Calculated properties

threefold vacancy beside Sc in HfO2 at Δμ(O) = −3 eV by r2SCAN (Freysoldt) (remark: Fermi level 2 eV below the conduction edge) => formation energy 2.12 eV